## KTiF4 (P4/mmm)
PBEsol results
bandwidth W of the frontier d states: 1.69 eV
dominant hopping parameter t for the frontier d bands: 0.209 eV
spread in frontier d-orbital energies εd: 0.05 eV

## KLaTiTcO6 (P1), bands: pbesol
PBEsol results
bandwidth W of the frontier d states: 1.63 eV
dominant hopping parameter t for the frontier d bands: 0.190 eV
spread in frontier d-orbital energies εd: 0.01 eV

## Sr2CoO2Cl2 (I4/mmm), bands: r2scan
r2SCAN results
bandwidth W of the frontier d states: 4.91 eV
dominant hopping parameter t for the frontier d bands: 0.382 eV
spread in frontier d-orbital energies εd: 2.29 eV

## Cs2KAgF6 (Fm-3m, cubic), bands: r2scan
r2SCAN results
bandwidth W of the frontier d states: 0.24 eV
dominant hopping parameter t for the frontier d bands: 0.029 eV
spread in frontier d-orbital energies εd: 0.00 eV